[r2SCAN+rVV10] Y3Ru2 (space group I4/mmm, No. 139): bandwidth of hyperbolic dispersion = 0.00 eV, ⟨ε_2^inter⟩ (800–2500 nm) = 29
[DFT (r2SCAN)] Y4Pt2Ag (space group R-3m, No. 166): mean Bader basin volume V_Bader of Y = 17.0 Å^3, mean Bader basin volume V_Bader of Pt = 38.2 Å^3, mean Bader basin volume V_Bader of Ag = 25.2 Å^3
[r2SCAN+U+rVV10] Mn2F7 (space group P-1, No. 2): magnetic moment = 0.0 μB/atom
[DFT (r2SCAN)] Zr2V2Ru (space group I4/mmm, No. 139): magnetic moment = 0.0 μB/atom
[DFT (r2SCAN)] YHfRh (space group Pnma): V/N = 22 A^3/atom
[DFT (r2SCAN)] Ca3MgIn (space group Cmcm, No. 63): bandwidth of hyperbolic dispersion = 0.00 eV, ⟨ε_2^inter⟩ (800–2500 nm) = 38
[r2SCAN+SOC] CrThO4(IO3)2 (space group P2_12_12_1, No. 19): band gap E_g including spin-orbit coupling (r2SCAN) = 2.93 eV
[DFT (r2SCAN)] Hf4NiAs (space group I422, No. 97): EFG tensor eigenvalue V_zz for Hf = -10.0 ×10²¹ V/m², η of the EFG at Hf = 0.31, absolute value of eQV_zz/h at the hafnium nucleus = 818 MHz, frequency of the uppermost Hf NQR line = 174 MHz, EFG tensor eigenvalue V_zz for Ni = -1.16 ×10²¹ V/m², η of the EFG at Ni = 0.00
[r2SCAN+rVV10] Li2Sn(OH)6·2H2O (space group P21/c): C46 = 2.5 GPa
[DFT (r2SCAN)] Mg3VN3 (space group Cmcm): EFG tensor eigenvalue V_zz for V = 13.7 ×10²¹ V/m², η of the EFG at V = 0.56, absolute value of eQV_zz/h at the vanadium nucleus = 17.2 MHz, frequency of the uppermost V NQR line = 3.56 MHz
[DFT (r2SCAN)] YRh4Si2 (space group Pnma, No. 62): unscreened plasma frequency = 2.24 eV, root-mean-square Fermi velocity = 2.87 ×10⁵ m/s, λ × ρ_0 = 30.3 ×10⁻¹⁶ Ω m², ω_p,min = 1.75 eV, ω_p,max = 2.96 eV, resistivity–mean free path product along the best axis = 17.8 ×10⁻¹⁶ Ω m²
[DFT (r2SCAN)] Co4Ga3Al (space group P4/mmm): cobalt 3d density of states at the Fermi energy per eV per cobalt atom = 0.43, gallium 4s density of states at the Fermi energy per eV per gallium atom = 0.010, gallium 4p density of states at the Fermi energy per eV per gallium atom = 0.11, aluminum 3p density of states at the Fermi energy per eV per aluminum atom = 0.10